Computed values

A vacancy–sulfur defect pair (V_Ga–S_P) in 3C-gallium monophosphide (charge -2, atom: Ga with 1 S at 2.35 Å and 3 P at 2.36 Å, 2.3 Å from the defect) was studied in r2SCAN ΔSCF (remark: such values missed their lab check, which had only other elements; one k-point can split like atoms by about 0.3 eV), where its Ga 2p core-level binding energy shift from the defect-free crystal equals -0.22 eV, its initial-state contribution to the Ga 2p core-level shift relative to the perfect crystal equals -0.29 eV and its final-state relaxation contribution to the Ga 2p BE shift from the perfect-lattice value equals 0.07 eV.
A Ga atom (bonded to 1 H at 1.88 Å and 4 N at 1.97 to 2.02 Å; bonded to the added H; 3.9 Å into the Al0.25Ga0.75N from the interface at the N face (000-1) of Al0.25Ga0.75N) at interstitial H (charge -1; 4.5 Å into the Al0.25Ga0.75N from the interface at the N face (000-1) of Al0.25Ga0.75N) in a stack of SiO2/Al0.25Ga0.75N system (polar Al0.25Ga0.75N orientations) was studied in r2SCAN ΔSCF on HSE06 geometries (remark: atoms' shifts narrowly missed their lab check; one small model of the interface), where its Ga 2p BE shift vs. the same atom without the defect equals -0.67 eV.
A Ga atom (neighbours O at 1.87, 1.92, 2.13 and 2.18 Å; H at 1.55 Å; nearest metal Ga at 2.87 Å; 1.55 Å from the defect) at an O vacancy holding one H (charge +1; as H on metal; the missing O was bonded to 2 In and 1 Ga; nearest metals Ga at 1.9 Å, In at 2.7 Å, Ga at 3.0 Å, Ga at 3.2 Å and In at 3.2 Å) in amorphous ternary oxide containing indium and gallium in a mole ratio of 1 to 2 was studied in HSE06 ΔSCF on r2SCAN geometries (remark: not checked against measurements; a learned potential made the glass; without the cell's charged background, about 0.2 eV higher per unit of positive charge), where its Ga 2p core-level shift (CLS) from the mean Ga binding energy in the pristine film equals 0.05 eV.
Within HSE06 ΔSCF on r2SCAN geometries, the nearest metal to an H on metal at an O vacancy holding one H (charge -1; with two electrons trapped on metals) in amorphous In-Ga-Zn-O (In:Ga:Zn = 1:4:1) (remark: not checked against measurements; a learned potential made the glass; without the cell's charged background, about 0.2 eV higher per unit of positive charge; some sites may ionize in a larger cell; some sites include a lasting rearrangement of the glass; most sites are probably less stable than at charge +1) is found to have a Ga 2p XPS binding-energy shift from the element's average in the defect-free film (mean over 19 Ga-occupied sites) of -0.29 eV, a lowest Ga 2p binding energy shift among 19 Ga sites with respect to the Ga average in the defect-free film of -0.79 eV, a Ga 2p core-level shift (CLS) from the mean Ga 2p BE of the defect-free film, maximum across the 19 sites that are Ga of 0.35 eV, a ΔBE(Ga 2p) vs. the defect-free film's Ga mean, avg. of the 13 sites bonded to 3 O + 1 H of -0.25 eV, a ΔBE(Ga 2p) vs. the defect-free film's Ga mean, avg. of the 6 sites bonded to 4 O + 1 H of -0.37 eV and a Zn 2p XPS binding-energy shift from the element's average in the defect-free film (mean over 6 Zn-occupied sites) of -0.01 eV.
A Ga atom (neighbours O at 1.85, 1.88 and 1.89 Å; H at 1.56 Å; nearest metal Ga at 2.92 Å; 1.56 Å from the defect) at interstitial H (charge -1; as H on metal; nearest metals Ga at 1.6 Å, Ga at 2.6 Å, Ga at 2.7 Å, Ga at 2.8 Å and Zn at 2.9 Å) in amorphous Ga-Zn oxide (Ga:Zn = 5:1) was studied in r2SCAN ΔSCF (remark: not checked against measurements; a learned potential made the glass; usually not the lowest form at this charge; without the cell's charged background, about 0.2 eV higher per unit of positive charge), where its Ga 2p core-level shift (CLS) from the mean Ga binding energy in the pristine film equals 0.17 eV.
A Ga atom (bonded to 2 N at 1.91 to 1.94 Å and 1 Ga at 2.47 Å; 2.5 Å from the defect's centre; 1.4 Å into the GaN from the interface at the Ga face (0001) of GaN) at an N vacancy with added F (charge 0; 0.2 Å into the GaN from the interface at the Ga face (0001) of GaN) in a stack of SiO2/GaN system (polar GaN orientations) was studied in PBEsol ΔSCF on HSE06 geometries (remark: atoms' shifts narrowly missed their lab check; one small model of the interface), where its Ga 2p BE shift vs. the same atom without the defect equals -0.39 eV, its initial-state component of the Ga 2p CLS vs. the same atom in the defect-free cell equals 0.10 eV and its Ga 2p chemical shift due to final-state effects, relative to the same atom in the defect-free system equals -0.49 eV.
A Ga atom (neighbours O at 1.85, 1.86, 2.06 and 2.11 Å; H at 1.62 Å; nearest metal In at 3.07 Å; 1.62 Å from the defect) at an O vacancy holding two H (charge 0; as two H on metals; the missing O was bonded to 3 In and 1 Ga; nearest metals Ga at 1.8 Å, In at 2.3 Å, In at 2.4 Å, In at 2.5 Å and In at 3.6 Å) in amorphous In-Ga-Zn-O (In:Ga:Zn = 10:1:1) was studied in r2SCAN ΔSCF (remark: not checked against measurements; a learned potential made the glass; includes a lasting rearrangement of the glass), where its Ga 2p core-level shift (CLS) from the mean Ga binding energy in the pristine film equals -0.01 eV.
A Ga atom (neighbours O at 1.83, 1.86 and 1.88 Å; H at 1.56 Å; nearest metal Ga at 2.93 Å; 1.56 Å from the defect) at an O vacancy holding one H (charge -1; as H on metal; the missing O was bonded to 1 In, 2 Ga and 1 Zn; nearest metals Ga at 1.5 Å, Zn at 1.7 Å, In at 2.4 Å, Ga at 2.5 Å and Ga at 2.9 Å) in glassy InGaZnO4 was studied in LAK ΔSCF on r2SCAN geometries (remark: not checked against measurements; a learned potential made the glass; it may ionize in a larger cell; metals trap two of the electrons, and in HSE06 such forms are almost never as stable as charge +1; without the cell's charged background, about 0.2 eV higher per unit of positive charge), where its Ga 2p core-level shift (CLS) from the mean Ga binding energy in the pristine film equals -0.67 eV.
Within PBEsol ΔSCF on r2SCAN geometries, a strontium–gallium defect pair (Sr_Hf–Ga_Hf) in hafnium zirconate (Pc) (polar orthorhombic phase, Hf and Zr in alternate (001) planes, charge -3, atom: Ga with 5 O at 1.89 to 2.28 Å, part of the defect) (remark: such values missed their lab check, which had only other elements) is found to have a Ga 2p BE shift referenced to the gallium-on-hafnium defect with charge -1 of -0.22 eV.
Within LAK ΔSCF on r2SCAN geometries, a Ga atom (neighbours O at 1.86, 1.91, 2.06 and 2.12 Å; H at 1.58 Å; nearest metal Ga at 3.17 Å; 1.58 Å from the defect) at an O vacancy holding one H (charge -1; as H on metal; the missing O was bonded to 3 Ga; nearest metals Ga at 1.6 Å, Ga at 1.8 Å, Ga at 2.5 Å, Ga at 3.4 Å and Ga at 3.6 Å) in amorphous ternary oxide containing indium and gallium in a mole ratio of 1 to 5 (remark: not checked against measurements; a learned potential made the glass; metals trap two of the electrons, and in HSE06 such forms are almost never as stable as charge +1; without the cell's charged background, about 0.2 eV higher per unit of positive charge) is found to have a Ga 2p core-level shift (CLS) from the mean Ga binding energy in the pristine film of 0.09 eV.
Within r2SCAN ΔSCF, a Ga atom (neighbours O at 1.87, 1.87, 1.94, 1.99 and 2.07 Å; nearest metal In at 3.20 Å) in amorphous ternary oxide containing indium and gallium in a mole ratio of 3 to 1 (quenched structure 5, no defects) (remark: not checked against measurements; a learned potential made the glass) is found to have a Ga 2p core-level shift (CLS) from the mean Ga binding energy in the pristine film of 0.20 eV.
A Ga atom (neighbours O at 1.83, 1.83, 1.84 and 1.92 Å; nearest metal Zn at 3.05 Å) in amorphous ternary oxide containing gallium and zinc in a mole ratio of 1 to 2 (quenched structure 3, no defects) was studied in r2SCAN ΔSCF (remark: not checked against measurements; a learned potential made the glass), where its Ga 2p core-level shift (CLS) from the mean Ga binding energy in the pristine film equals -0.33 eV.